Compound, Symmetry, Case, Functional, Remark, Result
CuAs2O6, P-1, -, PBEsol+SOC, -, largest on-site spin moment 0.585 μB
AlGaPSb, Pmc21, -, N12-SX, -, computed minimum direct energy gap 0.998 eV
CrN4NbV2, Cmmm, -, r2SCAN, doubtful, cell volume per atom 9.6 Å³ per atom
In3GaAl2As5P, Cm, -, r2SCAN, -, computed electronic band gap 1.04 eV
AuLaO2, Pnnm, biaxially strained by +1% in the (010) plane, mBJ, doubtful, orientationally averaged effective hole mass (harmonic average) 1.303 m_e
NbPt3S3Se5, P3m1, "ε = +2.25% along [0001], all other strain components zero", r²SCAN+D3(BJ), -, mean density of states in a window of roughly ±0.4 eV centred on EF 0.293 states/eV per atom; strain-induced change in total energy 0.862 meV atom⁻¹; σ_uniaxial (tensile > 0) 0.610 GPa
S5Se3Ti2V2, Pm, -, rev-vdW-DF2, -, cell volume per atom 18.8 Å³ per atom
BaB2O4, R3c, -1% uniaxial strain along [0001], PBEsol, -, strain-induced change in total energy 0.193 meV atom⁻¹; σ_uniaxial (tensile > 0) -0.465 GPa
HfO6TiZr, P3m1, -, PBEsol, -, electron effective mass 1.71 m_e
Al2LaO6Sc, P4/mmm, -, r2SCAN, -, ΔHf -3.43 eV atom⁻¹
Ni4S4V, I-42m, -, r2SCAN, -, ΔHf -0.59 eV atom⁻¹
B1 CdO, -, biaxially strained by +1% in the (001) plane, revTPSS, -, mean density of states in a window of roughly ±0.2 eV centred on EF 0.225 states/eV per atom; Fermi velocity averaged over the Fermi surface 2.221 10⁵ m/s; strain-induced change in total energy 1.650 meV atom⁻¹; average in-plane stress (tensile positive) 2.135 GPa